DFT results

polar o-phase (Pca21) ZrO$_{2}$(001) capacitor with SrO-terminated SrVO$_{3}$(001) top and bottom electrodes shorted together, 8 cation planes thick, cubic perovskite SrVO3 strained to fit the film, abrupt single-domain model, polarization counted from cubic fluorite; RPBE on r2SCAN+rVV10 geometries (remark: the same calculation in HSE06 missed its lab check; the electrode is strained by up to 6.3%; sensitive to spin); n-type SBH (polarization away from the interface) 1.38 eV; Schottky barrier for electrons Φ$_{Bn}$ (P toward the contact) 1.62 eV; hole SBH at the interface on the tail side of the polarization vector 2.56 eV; hole SBH at the interface on the head side of the polarization vector 2.32 eV